rSCAN gives the 3C-carborundum (110) surface in F-43m (H-capped slab of thickness 9.2 Å) a VBM depth below vacuum of 5.35 eV.
PBE+D3 predicts that the (001) facet of tetragonal LiAlO<sub>2</sub> (lithium aluminium oxide) in P4<sub>1</sub>2<sub>1</sub>2 (film thickness 7.8 Å) has a VBM depth below vacuum of 6.40 eV.
optB88-vdW predicts that a two-dimensional structure of trigonal MoSSe in P-3m1 (5 monolayers) (remark: doubtful) has a VBM depth below vacuum of 5.57 eV.
PBE+D3 predicts that the beta-gallium sesquioxide (100) surface in C2/m (film thickness 12.1 Å) has a VBM depth below vacuum of 6.97 eV.